First-principles data

At the PET-OMat-S (machine-learned potential) level, B3P2Sb (P3m1) (+1% biaxial strain in the (0001) plane, other dimensions held) shows a ΔE vs. the undeformed cell of 2.835 meV/atom and a mean in-plane stress σ$_∥$ (positive = tensile) of 3.208 GPa.
According to DFT (r2SCAN), InLiSSe (No. 24) (remark: without LO-TO splitting) has a highest-frequency Γ mode without LO–TO splitting of 356 cm⁻¹.